Calculations on HfTa2Ge2 (P4/mbm) (-1% uniaxial strain along [110]) with PET-OMat-S (machine-learned potential) yield an elastic strain energy of 1.307 meV atom⁻¹ and an axial stress under uniaxial loading (tensile positive) of -2.325 GPa.
Calculations on Hg3SnSe4 (I-42m) (uniaxial [100] strain of +2%) with r²SCAN yield an elastic strain energy of 0.383 meV atom⁻¹ and an axial stress under uniaxial loading (tensile positive) of 0.233 GPa.
Calculations on stannite CZTS (uniaxial [110] strain of +1.5%) with r²SCAN yield an elastic strain energy of 1.208 meV atom⁻¹ and an axial stress under uniaxial loading (tensile positive) of 1.364 GPa.
Calculations on Tb2O3 (P-3m1) (+2% biaxial strain in the (0001) plane, other dimensions held) with SevenNet-0 (machine-learned potential) yield an elastic strain energy of 12.55 meV atom⁻¹ and a mean in-plane stress σ_∥ (positive = tensile) of 6.861 GPa.